a free-standing (101) film of 8 cation layers cut from polar orthorhombic (Pca21) Hf0.5Zr0.5O2 (polar axis c, Hf and Zr in alternate planes, with 1 NH3 taken up on each face per 37 Å² cell) was studied in r²SCAN+rVV10 (remark: not checked against measurements; it may have no barrier to the lower form; only metastable), where its mean bond length of NH2 bound to 1 cation (at the polarization's negative face) equals 2.05 Å, its mean Bader charge of NH2 bound to 1 cation (at the polarization's negative face) equals -0.57 e, its mean bond length of O bound to 3 cations (at the polarization's negative face) equals 2.10 Å, its mean Bader charge of O bound to 3 cations (at the polarization's negative face) equals -1.31 e, its mean bond length of OH bound to 1 cation (at the polarization's negative face) equals 1.95 Å and its mean Bader charge of OH bound to 1 cation (at the polarization's negative face) equals -0.65 e.